Crystal; Case; Functional; Remark; Adsorption Gibbs free energy ΔG_ads(T, p) at T = 200 °C and p = 10 Pa, harmonic approximation [eV]; Adsorption Gibbs free energy ΔG_ads(T, p) at T = 300 °C and p = 10 Pa, harmonic approximation [eV]; Adsorption Gibbs free energy ΔG_ads(T, p) at T = 400 °C and p = 10 Pa, harmonic approximation [eV]
N2 adsorbed on Si-terminated t-MoSi2(112); -; rev-vdW-DF2; this method missed its lab check on binding energies; 0.75; 0.92; 1.08
HN(CH3)2 on Ir(111); -; rev-vdW-DF2; this method missed its lab check on binding energies; -0.21; 0.05; 0.31
Zn(ads) on Co(0001); -; rev-vdW-DF2; this method missed its lab check on binding energies; -0.45; -0.26; -0.06
AlH2F on the Al/Ir-terminated (110) surface of IrAl; -; optB88-vdW//rev-vdW-DF2; "the same calculation in rev-vdW-DF2 missed its lab check on binding energies; a bond is so stretched that an adsorbate may be little more than its pieces"; -2.07; -1.82; -1.58
AlClI2 adsorbed on Al/Co-terminated CoAl(110); -; RPBE//rev-vdW-DF2; "the same calculation in rev-vdW-DF2 missed its lab check on binding energies; an adsorbate has partly split; some starts fell apart, so it may be short-lived"; -0.73; -0.45; -0.18
atomic Cl adsorbed on Al-terminated θ-CuAl2(001); -; RPBE//rev-vdW-DF2; the same calculation in rev-vdW-DF2 missed its lab check on binding energies; -2.63; -2.43; -2.24
Si2Cl6 on the Co/Si-terminated (110) surface of CoSi2; -; rev-vdW-DF2; this method missed its lab check on binding energies; 0.73; 0.99; 1.25
SiI2 adsorbed on Ni/Si-terminated NiSi(010) (axes b < a < c); -; rev-vdW-DF2; this method missed its lab check on binding energies; -1.74; -1.47; -1.20
Ti(N(CH3)2)3Cp adsorbed on Si/Ti-terminated C54-TiSi2(131) (axes a < b < c); -; optB88-vdW//rev-vdW-DF2; "the same calculation in rev-vdW-DF2 missed its lab check on binding energies; some starts fell apart, so it may be short-lived"; -0.59; -0.26; 0.05
Al(CH3CH(CH2)CH3)F2/Al3Ti(110) (Al-terminated); -; optB88-vdW//rev-vdW-DF2; the same calculation in rev-vdW-DF2 missed its lab check on binding energies; -0.66; -0.38; -0.10
AlBr3 adsorbed on Al/Sc-terminated Al3Sc(111); -; optB88-vdW//rev-vdW-DF2; the same calculation in rev-vdW-DF2 missed its lab check on binding energies; -0.82; -0.57; -0.33
N2H4 adsorbed on Mo/N-terminated β-Mo2N(001); -; rev-vdW-DF2; this method missed its lab check on binding energies; -0.50; -0.24; 0.02
HI adsorbed on the Si-terminated NbSi2(10-12) surface; -; r2SCAN+rVV10//rev-vdW-DF2; the same calculation in rev-vdW-DF2 missed its lab check on binding energies; 0.69; 0.90; 1.12
MoOBr3 on Mo(111); -; optB88-vdW//rev-vdW-DF2; "the same calculation in rev-vdW-DF2 missed its lab check on binding energies; some starts fell apart, so it may be short-lived"; -4.12; -3.82; -3.52
AlH2Cp adsorbed on Al-terminated Al3Ta(110); -; r2SCAN+rVV10//rev-vdW-DF2; the same calculation in rev-vdW-DF2 missed its lab check on binding energies; -1.33; -1.05; -0.76
SiH2Cl2 adsorbed on Si-terminated tetragonal WSi2(112); -; rev-vdW-DF2; this method missed its lab check on binding energies; 0.78; 1.00; 1.23
Ru(C6H6)(chd) adsorbed on Ru(10-15); chd: 1,3-cyclohexadiene; rev-vdW-DF2; "this method missed its lab check on binding energies; some starts fell apart, so it may be short-lived"; -2.78; -2.48; -2.18
CH3C(O)CHCO on Cu(111); -; optB88-vdW//rev-vdW-DF2; the same calculation in rev-vdW-DF2 missed its lab check on binding energies; 0.39; 0.68; 0.96
Mo((CH3)3CN)2(N(CH3)2)2 adsorbed on Si-terminated Mo3Si(110); -; r2SCAN+rVV10//rev-vdW-DF2; the same calculation in rev-vdW-DF2 missed its lab check on binding energies; -1.38; -0.97; -0.57
cyclic C(CHCH3)CHCHCHCH adsorbed on the Rh(211) surface; -; rev-vdW-DF2; this method missed its lab check on binding energies; -2.24; -1.94; -1.65
AlH2(Me-amd)/Ni(111); Me-amd: N,N'-dimethylacetamidinate; rev-vdW-DF2; "this method missed its lab check on binding energies; some starts fell apart, so it may be short-lived"; -0.57; -0.25; 0.07
CH3NH2 adsorbed on the Si-terminated TaSi2(10-12) surface; -; rev-vdW-DF2; this method missed its lab check on binding energies; 0.25; 0.50; 0.75
surface ring cyclo[C(CH3)(SiCl3)CHCHCHCH] on Si-terminated PtSi(011) (in the setting with b < a < c); -; optB88-vdW//rev-vdW-DF2; the same calculation in rev-vdW-DF2 missed its lab check on binding energies; -0.29; 0.02; 0.33
Co(tmeda)Cl2 adsorbed on Co/Si-terminated CoSi(100); tmeda: tetramethylethylenediamine; rev-vdW-DF2; this method missed its lab check on binding energies; -2.01; -1.67; -1.33